Within B1WC, rhombohedral SnS2 (tin disulfide) (R-3m, #166) is found to have a computed band gap Eg of 2.17 eV. Experimentally, SnS2 (hexagonal, P-3m1) has a band gap of 2.3 eV. tetragonal Ni7GaAs2 (I4/mmm, #139) was studied in DFT-HSE06, where its computed band gap Eg equals 0.00 eV. TaNbAsP (Cm) was studied in DFT-HSE06, where its computed band gap Eg equals 0.00 eV. Cd2Zn6SeSTe6 (Cm) was studied in PBEsol0, where its computed band gap Eg equals 2.17 eV. triclinic C4H9NO2Se (P-1, #2) (keeping the C4H9NO2S lattice) was studied in r2SCAN+D3(BJ)-ATM, where its computed band gap Eg equals 4.19 eV. In4Al2Sb3As3 (P-4m2) (+2.4% biaxial strain in the (001) plane) was studied in DFT-PBEsol, where its computed band gap Eg equals 0.00 eV. orthorhombic Ta3Pt (Cmmm, #65) (8 GPa) was studied in optB88-vdW, where its computed band gap Eg equals 0.00 eV. As measured, Ta3Pt (A15, Pm-3n) at ambient pressure has a band gap of 0 eV (a metal, no gap). Within HISS, tetragonal LaCoGe (P4/nmm, #129) (collinear AFM, moments changing sign from one (110) plane to the next) is found to have a computed band gap Eg of 0.00 eV. Within PBEsol+SOC, tetragonal CoPd3 (P4/nmm, #129) is found to have a computed band gap Eg of 0.00 eV. monoclinic Cu2ZnSiTe3S (Pc, #7) (keeping the Cu2CdSiTe3S lattice) was studied in DFT-HSE06, where its computed band gap Eg equals 1.15 eV. C20H12Br2N4O4 (Cc) was studied in PBEsol+D3, where its computed band gap Eg equals 1.26 eV. Within DFT-r2SCAN, orthorhombic Al3N2As (Cmc2_1, #36) is found to have a computed band gap Eg of 2.48 eV. tetragonal MoCo2Ni (I-4m2, #119) was studied in DFT (LDA), where its computed band gap Eg equals 0.00 eV. Within v2-sregTM, ZnPb3Se2Te2 (Cmmm) is found to have a computed band gap Eg of 0.00 eV. Within MN15, Ti2SnPtS8 (P3m1) (-1.6% biaxial strain in the (0001) plane) is found to have a computed band gap Eg of 2.45 eV. Within HSE06+D3(BJ), triclinic C18H8B2N4O4 (P-1, #2) (2 GPa) is found to have a computed band gap Eg of 1.03 eV.